Calculated properties

## Y-doped tetragonal (P42/nmc) HfO$_{2}$ with Y on 12.5% of cation sites and compensating vacancies on 3.12% of O sites, polar-phase (111) in-plane lattice, ε$_{∥}$ = +2%, this phase in its lowest-energy epitaxial orientation, single quasirandom Hf$_{28}$Y$_{4}$O$_{62}$ supercell
PBEsol results
remark: not checked against measurements; the tetragonal cell is distorted, and is tetragonal only on average
short lattice constant of the pseudocubic cell: 5.143 Å
intermediate axis length of the pseudocubic unit cell: 5.147 Å
maximum pseudocubic lattice parameter: 5.150 Å

## tetragonal Hf$_{0.75}$Zr$_{0.25}$O$_{2}$ (P42/nmc), fully relaxed, single Hf$_{24}$Zr$_{8}$O$_{64}$ SQS
HSE06 results
short lattice constant of the pseudocubic cell: 5.062 Å
intermediate axis length of the pseudocubic unit cell: 5.062 Å
maximum pseudocubic lattice parameter: 5.190 Å

## barium-doped Hf$_{0.5}$Zr$_{0.5}$O$_{2}$, monoclinic P21/c polymorph, 3.12% cation-site substitution, 1.56% of O sites vacant as compensation, polar-phase (001) in-plane lattice, ε$_{∥}$ = -3%, this phase in its lowest-energy epitaxial orientation, single quasirandom Zr$_{16}$Hf$_{15}$BaO$_{63}$ supercell
r2SCAN results
remark: not checked against measurements
short lattice constant of the pseudocubic cell: 4.903 Å
intermediate axis length of the pseudocubic unit cell: 5.130 Å
maximum pseudocubic lattice parameter: 5.431 Å

## non-polar orthorhombic (Pbcn) HfO2 with uncompensated vacancies on 3.12% of the O sites, Hf$_{32}$O$_{62}$ supercell, zero stress
PBEsol results
remark: not checked against measurements
short lattice constant of the pseudocubic cell: 4.920 Å
intermediate axis length of the pseudocubic unit cell: 5.179 Å
maximum pseudocubic lattice parameter: 5.675 Å

## lutetium-doped ZrO$_{2}$, monoclinic P21/c polymorph, 6.25% cation-site substitution, 1.56% of O sites vacant as compensation, polar-phase (111) in-plane lattice, ε$_{∥}$ = +2%, this phase in its lowest-energy epitaxial orientation, single quasirandom Zr$_{30}$Lu$_{2}$O$_{63}$ supercell
PBEsol results
remark: not checked against measurements
short lattice constant of the pseudocubic cell: 4.975 Å
intermediate axis length of the pseudocubic unit cell: 5.134 Å
maximum pseudocubic lattice parameter: 5.338 Å

## t-Hf$_{0.5}$Zr$_{0.5}$O$_{2}$ (space group P42/nmc) with 6.25% Sc on cation sites, 1.56% compensating V_O and 1.56% uncompensated V_O, each per O site, fully relaxed, single Hf$_{15}$Zr$_{15}$Sc$_{2}$O$_{62}$ SQS
r2SCAN+rVV10 results
remark: not checked against measurements
short lattice constant of the pseudocubic cell: 5.065 Å
intermediate axis length of the pseudocubic unit cell: 5.068 Å
maximum pseudocubic lattice parameter: 5.163 Å

## aluminum-doped ZrO$_{2}$ in the polar Pca2_1 phase, Al on 6.25% of cation sites with compensating V_O on 1.56% of O sites, polar-phase (001) in-plane lattice, ε$_{∥}$ = +2%, this phase in its lowest-energy epitaxial orientation, single quasirandom Zr$_{30}$Al$_{2}$O$_{63}$ supercell
r2SCAN results
remark: not checked against measurements
short lattice constant of the pseudocubic cell: 4.999 Å
intermediate axis length of the pseudocubic unit cell: 5.155 Å
maximum pseudocubic lattice parameter: 5.382 Å

## antipolar Pbca phase of ZrO$_{2}$ with Y substituted on 6.25% of the cation sites and 1.56% of the O sites vacant for charge compensation, polar-phase (111) in-plane lattice, ε$_{∥}$ = +1%, this phase in its lowest-energy epitaxial orientation, single quasirandom Zr$_{30}$Y$_{2}$O$_{63}$ supercell
r2SCAN+rVV10 results
remark: not checked against measurements
short lattice constant of the pseudocubic cell: 5.076 Å
intermediate axis length of the pseudocubic unit cell: 5.133 Å
maximum pseudocubic lattice parameter: 5.289 Å